Simulation summary

formula	case	method	remark	standard deviation over atoms of the initial-state As 3d shift [eV]
In$_{0.5}$Al$_{0.5}$As grown pseudomorphically on In$_{0.5}$Ga$_{0.5}$As(001)	mean line of the regular As atoms inside the In0.5Ga0.5As in a stack	PBEsol on HSE06 geometries	one small model of the interface; the alloy is an ordered stand-in	0.00